Calculated properties

| Compound | Case | Method | Remark | Thermochemical threshold energy at 0 K [eV] |
|---|---|---|---|---|
| the gas-phase dissociative electron attachment e⁻ + RuCpCl → RuCl + Cp⁻ | - | PBE0-D3(BJ)//ωB97X-D3(BJ) | not checked against measurements | 2.54 |
| gas-phase ion-pair dissociation e⁻ + TaOI2 → TaI2⁺ + O⁻ + e⁻ | - | r2SCAN-D4//ωB97X-D3(BJ) | not checked against measurements | 14.07 |
| the gas-phase dissociative electron attachment e⁻ + LaCl3(OH2) → LaCl2(OH2) + Cl⁻ | - | PBE0-D3(BJ)//ωB97X-D3(BJ) | not checked against measurements | 1.93 |
| gas-phase dissociative electron attachment e⁻ + AlMe2(OMe) → AlMe(OMe) + CH3⁻ | - | B2GP-PLYP-D3(BJ)//ωB97X-D3(BJ) | not checked against measurements | 3.48 |
| gas-phase dissociative ionization e⁻ + ZrCl3(OPh) → ZrCl3⁺ + OPh + 2 e⁻ | - | B2GP-PLYP-D3(BJ)//ωB97X-D3(BJ) | not checked against measurements; spin-contaminated | 12.36 |
| gas-phase ion-pair dissociation e⁻ + HfHCl2 → HfHCl⁺ + Cl⁻ + e⁻ | - | PBE0-D3(BJ)//ωB97X-D3(BJ) | not checked against measurements | 9.01 |
| H-atom loss on electron ionization of gaseous CH2FCHF2 (products: CH2FCF2⁺ + H + 2 e⁻) | parent molecule: 1,1,2-trifluoroethane | PBE0-D3(BJ)//ωB97X-D3(BJ) | - | 12.42 |
| gas-phase dissociative ionization e⁻ + BMe2(CH2tBu) → BMe(CH2tBu)⁺ + CH3 + 2 e⁻ | - | PBE0-D3(BJ)//ωB97X-D3(BJ) | not checked against measurements | 9.96 |
| Br-atom loss on electron ionization of gaseous CClBr3 (products: CClBr2⁺ + Br + 2 e⁻) | - | PBE0-D3(BJ)//ωB97X-D3(BJ) | - | 10.05 |
| gas-phase dissociative electron attachment e⁻ + MgH(iPr) → MgH⁻ + iPr | - | r2SCAN-D4//ωB97X-D3(BJ) | not checked against measurements | 1.11 |
| gas-phase dissociative electron attachment e⁻ + Zn(OH)(iPr-amd) → Zn(OH) + iPr-amd⁻ | iPr-amd: N,N'-diisopropylacetamidinato | r2SCAN-D4//ωB97X-D3(BJ) | not checked against measurements | 1.74 |
| dissociative electron capture by gaseous AsOCl to give AsCl⁻ and atomic oxygen | - | r2SCAN-D4//ωB97X-D3(BJ) | not checked against measurements | 3.98 |
| gas-phase dissociative ionization e⁻ + SnMe3(vinyl) → SnMe2(vinyl)⁺ + CH3 + 2 e⁻ | - | ωB97M-V//ωB97X-D3(BJ) | not checked against measurements | 9.23 |
| gas-phase ion-pair dissociation e⁻ + BaF2 → BaF⁺ + F⁻ + e⁻ | - | r2SCAN-D4//ωB97X-D3(BJ) | not checked against measurements | 7.47 |
| gas-phase ion-pair formation e⁻ + Si(NMe2)(OH) → Si(OH)⁺ + NMe2⁻ + e⁻ | - | ωB97M-V//ωB97X-D3(BJ) | not checked against measurements | 10.00 |
| gas-phase ion-pair dissociation e⁻ + GaF(NH2) → Ga(NH2)⁺ + F⁻ + e⁻ | - | ωB97M-V//ωB97X-D3(BJ) | not checked against measurements | 8.59 |
| gas-phase dissociative ionization e⁻ + Ta(NtBu)H3 → Ta(NtBu)H2⁺ + H + 2 e⁻ | - | CCSD(T)//ωB97X-D3(BJ) | not checked against measurements | 10.34 |
| electron-induced loss of a singly charged oxygen cation from gas-phase GeO(OH) leaving neutral Ge(OH) and 2 free electrons | - | PBE0-D3(BJ)//ωB97X-D3(BJ) | not checked against measurements | 17.89 |
| gas-phase dissociative ionization e⁻ + SnMe2Cl2 → SnMe2Cl + Cl⁺ + 2 e⁻ | - | ωB97M-V//ωB97X-D3(BJ) | not checked against measurements | 17.04 |
| gas-phase dissociative ionization e⁻ + InH3(PMe3) → InH3⁺ (as loosely held pieces) + PMe3 + 2 e⁻ | - | r2SCAN-D4//ωB97X-D3(BJ) | not checked against measurements | 10.44 |
| electron-impact ion-pair formation from gas-phase WCl5(SH) giving rearranged WCl4(SH)⁺ and Cl⁻ | - | PBE0-D3(BJ)//ωB97X-D3(BJ) | not checked against measurements | 6.46 |
| Cl-atom loss on electron ionization of gaseous ZrF2Cl2 (products: ZrF2Cl⁺ + Cl + 2 e⁻) | - | CCSD(T)//ωB97X-D3(BJ) | not checked against measurements | 12.95 |
| gas-phase ion-pair formation e⁻ + Al(EtCp)Me → AlMe⁺ + EtCp⁻ + e⁻ | - | B2GP-PLYP-D3(BJ)//ωB97X-D3(BJ) | not checked against measurements | 7.92 |
| gas-phase ion-pair dissociation e⁻ + PFCl2 → PFCl⁺ + Cl⁻ + e⁻ | - | r2SCAN-D4//ωB97X-D3(BJ) | not checked against measurements | 8.71 |